bare TiN(100) versus amorphous SiO2 with 4.1 OH per nm², initial uptake of W(CO)6 with no inhibitor, precursor at 10 Pa | transition-state theory on r2SCAN+rVV10 (no better than guessing on published processes) (remark: this method missed its lab check on sticking probabilities; first steps on ideal surfaces, not a film's selectivity; one patch of a glass that a learned potential made; the limits are for a further step that takes 1 s or no time; the slab has a lower form; this approach missed its lab check on selectivity) | lower limit of log10 of the uptake rate on TiN(100) over that on SiO2 (250 °C): 8.7 | lower limit of log10 of the uptake rate on TiN(100) over that on SiO2 (350 °C): 5.0 | upper limit of log10 of the uptake rate on TiN(100) over that on SiO2 (250 °C): 11.0 | upper limit of log10 of the uptake rate on TiN(100) over that on SiO2 (350 °C): 9.9